With r2SCAN+rVV10, we obtain for the (10-1) face of ZrSe3 (zirconium triselenide) (space group P2_1/m) (outermost layer Se, subsurface 2 Se, from the bulk band edges) an ionization potential of 5.35 eV. With r2SCAN with HSE06 band edges, we obtain for a native silver interstitial in AgCu2PS4 (space group I-42m) (remark: further charges may be stable) a trap level Et − Ev (1-/1+) of 1.82 eV and a trap depth Ec − Et (1-/1+) of 0.71 eV. Calculations on an inverse spinel nickel aluminate(110) slab (space group P4_122) (outermost layer half a layer of Al, subsurface Ni2Al2O6, from the bulk band edges) with r2SCAN+U yield an EA of 1.54 eV. Calculations on a ScMnGe(10-10) slab (space group P-62m) (outermost layer Sc, subsurface Ge) with r2SCAN yield a surface energy γ̄ (mean of top and bottom surfaces) of 1.64 J/m2 and a tensile surface stress averaged over both faces and all in-plane directions of 0.4 N/m. Calculations on substitutional nitrogen on the selenium site in AgCuGeSe3 (space group Cc) (at (0.37, 0.07, 0.63), Wyckoff 4a) with r2SCAN with HSE06 band edges yield a trap level Et − Ev (1-/0) of 0.16 eV and a trap depth Ec − Et (1-/0) of 0.29 eV. With r2SCAN with HSE06 band edges, we obtain for substitutional manganese on the yttrium site in wakefieldite (yttrium orthovanadate) a N_unpaired (q = +3) of 1, a N_unpaired (q = +1) of 3, a N_unpaired (q = 0) of 4 and a N_unpaired (q = -1) of 5. Calculations on oxygen vacancy hopping in cubic yttrium oxide (space group Ia-3) (ion charge: -2, path: the easiest) with r2SCAN on a learned potential's paths yield a migration barrier Em of 1.00 eV. Calculations on a Bi4InS7(001) slab (space group Cm) (outermost layer S, subsurface Bi) with r2SCAN+rVV10 yield a work function Φ of 4.01 eV.